{"compound": "hydroxylated h-La₂O₃(0001) slab carrying 10.0 OH groups per nm²", "system": "band of the O-H stretch of hydrogen-bonded OH bonded to Hf and two La (one mode per cell) at the reacting site before the step O-HfCl3* + H2O → O-HfCl2(OH)* + HCl (earlier: HfCl4 binds at O-H and loses Cl as HCl), in-plane cell area of 1.2 nm²", "method": "PBEsol", "remark": "such values missed their lab check in r2SCAN+rVV10; one of several forms of this termination", "harmonic frequency [1/cm]": 3056}
{"compound": "sinoite (disilicon dinitride oxide)", "system": "B_Si-N_O pair, charge +2, C1 symmetry, local vibrational mode: the 2nd highest of 2", "method": "PBEsol at r²SCAN's lattice", "remark": "its lab check passed, but had no case like this; the ground state's spin is unsure", "harmonic vibrational frequency [1/cm]": 1379}